DFT results

We ran PET-OMat-S+D3(BJ) (machine-learned potential) on Cs2HfBr2Cl3I (space group Fmm2) and found that its formation energy is -2.08 eV atom⁻¹.
When YRuSi (space group P4/nmm) is calculated with DFT-r2SCAN, the formation energy is -0.90 eV atom⁻¹.
When SrCaF2 (space group R-3m) is calculated with DFT-HSE06, the formation energy is -2.97 eV atom⁻¹.
When Fr3KBr2Cl2 (space group Cmmm) is calculated with PET-MAD-S 1.6+D3(BJ) (machine-learned potential), the formation energy is -2.10 eV atom⁻¹.
We ran MACE-MPA-0 (machine-learned potential) on Cs2MnCl4Br2 (space group I4/mmm) and found that its formation energy is -1.53 eV atom⁻¹.
When Sc4Ni2ZnGa (space group R-3m) is calculated with PET-OMat-S (machine-learned potential), the formation energy is -0.48 eV atom⁻¹.
We ran DFT-PBEsol on CaNiSb2 (space group P4/nmm) and found that its formation energy is -0.58 eV atom⁻¹.
We ran DFT-HSE06 on CsPb2F5 (space group I4/mmm) and found that its formation energy is -2.48 eV atom⁻¹.